Computed values

With DFT (r2SCAN), we obtain for the (10-10) facet of Pd-Ag-Sn compound PdAgSn2 [P-3m1] (thickness t = 10.8 Å) a work function of 4.3 eV.
With TM, we obtain for the (001) surface of Mg4PdBi [C2/c] (5.3 Å film) a work function of 3.9 eV.
With DFT (r2SCAN), we obtain for the (11-20) facet of Fe-Co-Ni compound Fe2CoNi [R3m] (thickness t = 4.9 Å) (remark: doubtful: the cells may differ in a second way, such as a distortion that only some of them made, so their differences needn't come from the stated change) a work function of 4.2 eV.
Calculations on Al2GaP2Sb (100) [I-4m2] (thickness t = 6.0 Å) with DFT (PBEsol) (remark: doubtful) yield a work function of 5.0 eV.
Calculations on the (001) facet of iron aluminum germanide FeAlGe [P4/nmm] (thickness t = 16.4 Å) with mTASK yield a work function of 3.4 eV.
With optB88-vdW, we obtain for a thin (001)-oriented layer of Sc-Zn-In compound ScZnIn2 (~7 Å thick ({0001} of the parent hexagonal lattice)) a work function of 4.2 eV.
With DFT (PBEsol), we obtain for the (110) facet of Ca-Au-Ag-In compound CaAuAgIn [F-43m] (thickness t = 4.9 Å) a work function of 3.2 eV.
Calculations on the (100) facet of Nb-Pt compound Nb4Pt [Fmmm] (thickness t = 5.2 Å) with r²SCAN+SOC yield a work function of 3.9 eV.
With BEEF-vdW, we obtain for the (11-20) facet of Ba-Zn-Al compound Ba2ZnAl [R3m] (thickness t = 8.9 Å) a work function of 2.8 eV.
With r²SCAN+rVV10, we obtain for the (11-20) facet of strontium palladium copper arsenide Sr2PdCuAs2 [P-6m2] (thickness t = 4.2 Å) a work function of 3.6 eV.
Calculations on the (001) surface of YbNiGa [Pnma] (11.0 Å film) with SOGGA yield a work function of 2.6 eV.
With hybrid DFT (HSE06), we obtain for the (100) surface of Hf8Si [I4/mmm] (18.6 Å film) a work function of 3.6 eV.